Computed values

r2SCAN meta-GGA run on Pd2TeSeS2 [Pc] finished: computed E_gap = 0.44 eV
DFT-LDA run on PHF2 [P212121], -2% biaxial strain in the (001) plane finished: computed E_gap = 2.79 eV